Q: What does one-shot HSE06 on r2SCAN+rVV10 orbitals and geometries give for a t-ZrO$_{2}$ (101) slab in vacuum (P42/nmc, 5 cation layers) (each surface loses 4 O per 45 Å² cell and gains 2 F per O lost, hkl referred to a 3.6 × 3.6 × 5.2 Å cell) (remark: not checked against measurements; it may have no barrier to the lower form; only metastable)?
A: The energy relative to the bulk monoclinic (P21/c) phase and free HF and H2O at 0 K is -146.4 meV per cation and the change in ionisation energy from the bare film (from the bulk band edge, mean of both faces) is 0.76 eV.